Simulation summary

the reaction TiCp(NH)* → TiCpN* + H* on N/Ti-terminated TiN(100) by r²SCAN+rVV10//rev-vdW-DF2 (remark: this method puts whole depositions too far uphill) => reaction energy (each species adsorbed separately) 0.90 eV
surface reaction Pt(PF₃)_ad → Pt_ad + PF₃_ad on PtSi(011) (Si-terminated, b < a < c axis convention) by RPBE//rev-vdW-DF2 (remark: this method puts whole depositions too far uphill) => reaction energy (each species adsorbed separately) 2.00 eV